{"formula": "IrZn8 intermetallic", "case": "(100) surface slab, about 8 Å thick ({110} on the underlying cubic axes), with Cd for the outermost Zn", "xc": "HISS+SOC", "remark": "doubtful", "average DOS within approximately ±0.2 eV of the Fermi level [states/eV per atom]": 0.281}
{"formula": "barium calcium nitride BaCaN4", "sg": "C2", "case": "neutral Ca on the Ba site, 24-atom cell", "xc": "r2SCAN", "average DOS within approximately ±0.4 eV of the Fermi level [states/eV per atom]": 0.473}
{"formula": "InCrBF6", "sg": "P1", "case": "O dopant on a F site (site 4 of 6), 16.7% O", "xc": "HSE06", "calculated maximum gap around the Fermi energy [eV]": 2.222, "calculated HOMO-LUMO energy gap ΔEHL [eV]": 2.222, "net magnetic moment of the simulation cell (spin only) [μ_B]": 3, "maximum atom-resolved spin moment [μ_B]": 3.124}
{"formula": "lanthanum lead antimonide La5Pb3Sb", "sg": "P6_3/mcm", "case": "Sn dopant on a Pb site, 8.33% Sn", "xc": "LDA", "average DOS within approximately ±0.4 eV of the Fermi level [states/eV per atom]": 0.849}